DFT results

N_O near the a-HfO2/a-InGaZn4O7 interface (2.9 Å from interface 2 in a-InGaZn4O7, coordinated by 1 Ga and 3 Zn) was studied in r2SCAN (remark: one site in one model; the glass itself may hold the carrier; includes a wider rearrangement of the stack; not converged with the cell's size; its depth differs with its charge; the same calculation in HSE06 missed its lab check), where its Fermi level above the amorphous InGaZn4O7 VBM at which charge states +5 and +4 have equal formation energy equals 0.17 eV, its Fermi level above the amorphous InGaZn4O7 VBM at which charge states +4 and +3 have equal formation energy equals 1.19 eV and its Fermi level above the amorphous InGaZn4O7 VBM at which charge states +3 and -1 have equal formation energy equals 1.21 eV. O vacancy with added N near the amorphous Al2O3/amorphous InGaZn4O7 interface (in the amorphous InGaZn4O7, 6.4 Å away from interface 1) was studied in TASK (remark: one site in one model; a metastable level in HSE06; the glass itself may hold the carrier; the passivant doesn't stay bonded at the defect; a nearby site is lower; a lower state of another sort isn't counted; includes a wider rearrangement of the stack; the same calculation in HSE06 missed its lab check), where its Fermi level above the amorphous InGaZn4O7 VBM at which charge states +5 and +4 have equal formation energy equals 0.92 eV.